At the r2SCAN level, the point defect Ge_O in ilmenite cadmium metastannate (space group #148) (on 1 of 24 sublattice sites) shows an a-axis lattice constant of 5.596 angstrom, a c lattice constant of 15.23 angstrom, an average distance from the impurity site to the 3 nearest atoms of 2.317 angstrom and a relative change in volume per atom of 4.840 %. At the r2SCAN level, the point defect Ge_In in Mg2Ni3In3 (space group #193) (on 1 of 12 sublattice sites) shows an a-axis lattice constant of 7.475 angstrom, a c lattice constant of 5.480 angstrom, an average distance from the impurity site to the 15 nearest atoms of 3.021 angstrom and a relative change in volume per atom of -0.571 %. According to r2SCAN+SOC, K3LaF6 (space group C2/m) has an electron band mass of 0.61 m_0. According to LDA, the point defect Te_As (site 1 of 2) in In6GaP5As2 (space group #8) (on 1 of 6 sublattice sites) (remark: doubtful: it includes the strain energy of another functional's geometry) has a substitution energy E_sub of 0.78 eV.